Simulation summary

GaAs, chromium-for-gallium substitution, charge -1, spin 2, about Cs symmetry, nucleus: Ga with 4 As at 2.41 to 2.46 Å, 4.07 Å from the atom with the most spin by DD-PBE0 on HSE06 geometries -> local spin population from Voronoi analysis 0.020 electrons
dissociation of adsorbed CH3OH into adsorbed CH2OH and H on Br-precovered Mo(321) (6.3 Br atoms per nm²), 1.11 nm² of surface per periodic cell by harmonic transition-state theory on optB88-vdW//rev-vdW-DF2 (remark: the same calculation in rev-vdW-DF2 missed its lab check on clean surfaces' barriers; the layer rearranges into a higher form than its reference, and a lower one may exist) -> log10 of the rate constant of the forward reaction in s⁻¹ at 200 °C 2.1, log10 of the rate constant of the forward reaction in s⁻¹ at 300 °C 3.9, log10 of the rate constant of the forward reaction in s⁻¹ at 400 °C 5.3, base-10 logarithm of the per-site reverse rate constant in s⁻¹ at 300 °C and unit coverages 5.2
monoclinic HfO2 (P21/c), silicon–scandium defect pair (Si(Hf)–Sc(Hf)), net charge -1 e by DFT (r2SCAN) (remark: such values missed their lab check) -> O 1s XPS binding energy shift from the pristine host (initial-state approximation, one atom 1.2 Å away from the defect center) 0.14 eV, O 1s XPS binding energy shift from the pristine host (initial-state approximation, one atom 1.3 Å away from the defect center) 0.15 eV, O 1s BE shift vs. the defect-free crystal in the initial-state approximation (single atom 2.5 Å from the defect centre, 3rd highest in value of 3 environments at this distance) -0.46 eV, initial-state O 1s core-level binding energy shift relative to the pristine crystal for an atom 2.5 Å from the defect center (2nd highest value among 3 inequivalent site types at that distance) -0.25 eV, initial-state ΔEB(O 1s), defective minus perfect crystal, for a single atom 2.5 Å from the defect centre (highest signed value of 3 site types there) 0.36 eV, O 1s XPS binding energy shift from the pristine host (initial-state approximation, one atom 2.9 Å away from the defect center) -0.33 eV
AlN, hydrogen–calcium defect pair (H(i)–Ca(Al)), charge -1, spin 1/2, about Cs symmetry, nucleus: H with 3 Al at 2.00 to 2.10 Å, 4 N at 2.13 to 2.29 Å and 1 Ca at 2.27 Å, part of the defect and with the most spin by PBEsol on HSE06 geometries (remark: this charge is never the stable one) -> A_iso(¹H) 905 MHz, electron–nuclear dipolar coupling A_dip of ¹H (A∥ = A_iso + 2A_dip) 2.12 MHz, local spin population from Voronoi analysis 0.448 electrons